r²SCAN gives Zn11MgCa [C2/m, No. 12] a width of hyperbolic range of 0.00 eV and a mean interband ε2 from 800 to 2500 nm of 63.
r²SCAN gives In6La2Sr [P6/mmm, No. 191] a width of hyperbolic range of 0.00 eV and a mean interband ε2 from 800 to 2500 nm of 29.